Computed values

According to HSE06 hybrid DFT, Cr₂Ni₂Ge₂O₉ (space group P-3c1, no. 165) has a cell volume per atom of 9 Å^3/atom.

At the r2SCAN meta-GGA level, ReMn2CuSi5 (space group Imm2) shows a calculated band gap of 0.2 eV.

According to r2SCAN, with a whole hole, AlZnNOF₆ (space group P3, no. 143) (element: N, hole: whole) has a N K-edge energy at the first inflection point (full core hole) of 401.7 eV, a N K-edge first-peak energy with a full core hole of 402.1 eV, an absorption cross-section at the first N K-edge peak with a full core hole of 17.005 Mb and a N K-edge XAS energy at maximum intensity, E_max (FCH) of 402.1 eV.

According to r2SCAN+rVV10, AuS (gold monosulfide) (space group I4₁/a, no. 88) has a magnetization M of 0.0 Bohr magnetons per atom.

According to r2SCAN meta-GGA, TiSiO4 (space group Cmcm) has a formation energy of -3.0 eV atom⁻¹.

According to r2SCAN+rVV10, SnSr₃I₂ (space group Immm, no. 71) has a shear modulus of elasticity of 14 GPa and a Young modulus of 34 GPa.

According to r2SCAN+U, ZnFeO2 (space group P-4m2) has a bulk elastic modulus of 139 GPa.

At the DFT-LDA level, NaPt2Be2 (space group I4/mmm) shows a magnetization M of 0.0 Bohr magnetons per atom.

According to r2SCAN with spin-orbit coupling, CaGe₂S₂ (space group P-3m1, no. 164) has an E_inv (r2SCAN, negative for inverted bands) of -0.18 eV.

At the AMSET without the carriers' screening of phonons (r2SCAN's bands fitted to HSE06's, with spin-orbit coupling) level, Pt₂SrAs₂ (space group P2₁/c, no. 14) (temperature: 600, bands: hse06, carriers: electrons, doping: 19) shows an AMSET thermopower at n = 10¹⁹ cm⁻³ and T = 600 K of -379 uV/K, a maximum n-type power factor at 600 K (AMSET) of 32.1 μW/(cm K²), an AMSET-calculated best-axis power factor (PF) at 600 K, maximized over electron concentration of 34.4 μW/(cm K²), an AMSET n-type PF_best/PF_worst at 600 K and the optimal doping for the best axis of 1.2 and a zT_max (n-type, 600 K, assumed κ_lat) of 1.08.

At the r2SCAN, from the Fermi surface level, Nb₃BaO₆ (space group P6₃22, no. 182) shows an average plasma frequency ωp of 1.99 eV.

At the r2SCAN+rVV10 level, SnGa₂CdP₄ (space group P-42m, no. 111) (temperature: 300) shows a max. principal κL (300 K, BTE, r2SCAN) of 31.60 W/(m K), an isotopically pure average lattice thermal conductivity at 300 K (r2SCAN, BTE) of 35.17 W/(m K), a fractional four-phonon contribution to the inverse lifetime of heat-carrying phonons at 300 K from Boltzmann transport theory at the r2SCAN level of 19.3 %, a MFP below which phonons contribute 50% of κ_lat at 300 K (r²SCAN, BTE) of 293.0 nm, an a-axis lattice thermal conductivity at 300 K (r2SCAN, phonon BTE) of 31.60 W/(m K) and a lattice thermal conductivity along the b axis at 300 K (BTE, r2SCAN) of 31.60 W/(m K).

According to r2SCAN meta-GGA, ScPdZn (space group Cmcm) has a r2SCAN resistivity of a square wire of width 8 nm at 300 K of 23.1 micro-ohm cm.

According to HSE06 hybrid DFT, InNaSeS (space group R3m, no. 160) has a calculated band gap of 2.1 eV.

According to r2SCAN+rVV10, AlInCu₂SeS₃ (space group P1, no. 1) has a magnetization M of 0.0 Bohr magnetons per atom.

At the r2SCAN+D4 level, Ga3AlTeSe3 (space group P3m1) shows a formation energy of -0.6 eV atom⁻¹.

At the r2SCAN meta-GGA level, CoFeSi₂ (0 1 1) (space group P2₁/m, no. 11) shows a surface energy σ of 1.9 J/m².

At the r2SCAN meta-GGA level, NbTaN₂ (space group P-6m2, no. 187) shows a magnetization M of 0.0 Bohr magnetons per atom.

According to r2SCAN meta-GGA, Sn₃Li₃Ge₂ (space group P6₃/mcm, no. 193) has a principal plasma energy ratio ħω_p,mid/ħω_p,max of 0.65, an α_sol (flat surface) of 18 %, a daylight transmittance at a film thickness of 10 nm of 13 %, a −Re(ε)/Im(ε) at a wavelength of 532 nm of 1.56, an optical reflectivity at a wavelength of 532 nm of 82 % and a reflectivity difference ΔR between polarisations at λ = 532 nm of 9 points.

According to r2SCAN meta-GGA, NiBe3 (space group Pm-3m) has a D_calc of 4.24 g/cm³, a decomposition energy ΔEd (compound minus competing phases) of 39 meV per atom, a cohesive energy per atom of 4.27 eV atom⁻¹ and a density of states at the Fermi level of 0.30 per eV per atom.

According to r2SCAN+rVV10, Sn₄SiTe₅ (1 -1 0) (space group P1, no. 1) has a surface energy σ of 0.4 J/m².

According to r2SCAN meta-GGA, Mo₃C₂ (space group Pmn2₁, no. 31) has a shear modulus of elasticity of 164 GPa and a Young modulus of 418 GPa.

At the r2SCAN+U level, Sn₂Ti₅Cu₇Na₁₄O₂₈ (space group C2/m, no. 12) (remark: the magnetic order is undecided) shows a max. atomic moment of 0.69 μ_B, a saturation magnetic polarisation Js of 0.13 T and an energy gain of the FM state over the most stable alternative spin configuration of 0.0 meV per magnetic atom.

According to Boltzmann equation in PET-MAD, on a structure that the potential relaxed and DFT didn't, ScCa₂KO₄ (space group Cmmm, no. 65) (temperature: 300, grain: 20) has an isotropic average of the lattice thermal conductivity κl at 300 K from MLP-based BTE calculations of 8.48 W/(m K), a lattice thermal conductivity (LTC) along the highest-LTC direction, MLFF-based BTE, 300 K of 9.83 W/(m K), a lattice thermal conductivity along the least conductive direction at 300 K (BTE, machine-learned potential) of 7.68 W/(m K), a ratio of maximum to minimum directional lattice thermal conductivity at 300 K from the Boltzmann transport equation with a machine learning interatomic potential of 1.28, an isotopically pure mean κL at 300 K (MLIP, BTE) of 8.55 W/(m K) and a mode-averaged relative phonon linewidth ⟨Γ/ω⟩ (MLFF + BTE, 300 K) of 2.24 %.

According to r2SCAN+rVV10, In₅KTe₆ (space group P-3m1, no. 164) has a bulk elastic modulus of 42 GPa.

At the r2SCAN+rVV10, from the optical spectrum level, AcTe₃ (space group Cmcm, no. 63) (wavelength: 633, thickness: 10) shows a plasma frequency of the conduction electrons of 5.71 eV.

According to phonons at Γ and the response to a field (r2SCAN), 2H-gallium antimonide (temperature: 900, bands: hse06, carriers: electrons, doping: 19) has a low-frequency dielectric constant used as input to AMSET of 15.4 and an effective polar phonon energy of 29 meV.

According to isotropic Eliashberg theory in PBEsol, Zn2GaAl2 (space group I4/mmm) has a superconducting transition temperature from isotropic Eliashberg theory of 2.2 K.

According to r2SCAN+U with independent particles and r2SCAN+U's gap, CuBa₂O₃ (space group Immm, no. 71) has a spread in the absorption edge across light polarizations of 1.28 eV, an electronic contribution to the relative permittivity at the independent-particle level of 5.84 and an abs. coeff. (589 nm) of 9.26 per μm.

According to r2SCAN meta-GGA, Ga₃Zn₅Ba₂ (space group Amm2, no. 38) has a formation energy of -0.3 eV atom⁻¹.

According to r2SCAN meta-GGA, TiHfPb₂O₆ (space group P4mm, no. 99) has a calculated band gap of 2.9 eV.

At the r2SCAN+rVV10 level, AuCu₂AgDy₄Sr₄Te₆Se₆ (space group Pm, no. 6) shows a cell volume per atom of 27 Å^3/atom.